Calculations on B5AlN4P2 [R3, rhombohedral] (under biaxial strain of -0.5% in the (0001) plane) with PET-MAD-S 1.6 (machine-learned potential) yield a volume of 9 Å³ per atom.